Task: estimate the r2SCAN meta-GGA result for a copper interstitial adjacent to carbon at the oxygen position in α-quartz SiO2 (lowest-energy structure taken separately for each charge) (remark: the spin is unsure; not checked against measurements).
Answer: ΔV_rel (q = +1, EF = EV) 17.3 Å³ and ΔV_rel (q = +1, EF = EC) 32.2 Å³

Q: What does LAK on r²SCAN geometries give for an O atom (bonded to 3 In and 1 Ga; 3.27 Å from the defect) at an O vacancy (charge 0; the missing O was bonded to 4 In; nearest metals In at 1.7 Å, In at 2.2 Å, In at 2.4 Å, In at 2.8 Å and In at 3.3 Å) in amorphous In-Ga oxide (In:Ga = 3:1) (remark: such values missed their lab check; a learned potential made the glass; it may ionize in a larger cell)?
A: The ¹⁷O quadrupolar coupling constant C_Q is -3.50 MHz.